First-principles data

At the optB88-vdW level, substitutional Sn on the In site in Sc$_3$Rh$_2$In$_3$ [P$\bar{6}$2m] (1 in 9) (remark: doubtful: it includes the strain energy of another functional's geometry) shows an energy of substitution of -0.29 eV.
At the PBEsol level, substitutional Ta on the Zr site in YZr$_2$Zn$_9$ [C2/m] (1 in 6) shows an energy of substitution of 0.88 eV.
According to HSE06, substitutional Bi on the Te site (site 4 of 5) in Hg$_5$ZnSeTe$_5$ [P1] (1 in 15) (remark: doubtful: it includes the strain energy of another functional's geometry) has an energy of substitution of 1.71 eV.
According to HSE06, substitutional Al on the W site in 2H-WTe$_2$ [P6$_3$/mmc] (1 in 8) (remark: doubtful: it includes the strain energy of another functional's geometry) has an energy of substitution of 2.05 eV.